Calculated properties

Sn3GeO8 [C222, No. 21], neutral O vacancy (site 2 of 3), 36-atom cell, from the pure elements | LDA (remark: doubtful: it includes the strain energy of another functional's geometry) | formation energy E_f 4.31 eV
B6N3P2As [P3m1] | HISS+SOC | mean density of states in a window of roughly ±0.4 eV centred on EF 0.004 states/eV per atom
Hf2TaGe6 [C222, No. 21] | HSE06 | mean density of states in a window of roughly ±0.4 eV centred on EF 0.241 states/eV per atom
Pt5Zn6 [Immm, No. 71], neutral O interstitial, 33-atom cell, Zn-rich | PBEsol | formation energy E_f -0.37 eV
Li2NiO2, thin film exposing the (0001) face, about 10 Å thick | PBEsol+SOC | magnetic moment 0.40 μB/atom
MnBiS2Cl [Pnma], neutral S-on-Bi antisite, 40-atom cell, from the pure elements | r2SCAN+rVV10 (remark: not the ground state; doubtful: it includes the strain energy of another functional's geometry) | formation energy E_f 3.14 eV
Cs2AgGaCl6 [Fm-3m], (110) surface, 14.3 Å film | r2SCAN | CBM depth below vacuum 4.80 eV
Nb3Co3GeSi2 [P-6, No. 174] | PBEsol (remark: doubtful: the average over energy may be far from the value at the Fermi level itself, and can even change the other way) | mean density of states in a window of roughly ±0.4 eV centred on EF 0.864 states/eV per atom | spin polarization near the Fermi level -3.55 %
matlockite-type BaFCl [P4/nmm], (100) surface, 8.7 Å film | r2SCAN | ⟨dNN⟩ 2.751 Å | slab thickness between the outermost nuclei 6.654 Å | separation of the closest pair of atoms 2.527 Å
half-Heusler ZrNiGe [F-43m, No. 216], (110) facet, 10.3 Å film | r2SCAN+rVV10 | γ_surf 2.51 J/m^2
Mg2Ag3Cd3 [P-6m2, No. 187], neutral Cd vacancy, 24-atom cell | r2SCAN | mean radial displacement of the defect's first coordination shell (positive outward) -0.055 Å | maximum atomic displacement in the host lattice 0.190 Å
Sc8As4S3 [C2/m, No. 12], W incorporated on the Sc sublattice (next to 2 As and 3 S), 1 in 16 | MS-PBEl | mean density of states in a window of roughly ±0.4 eV centred on EF 0.407 states/eV per atom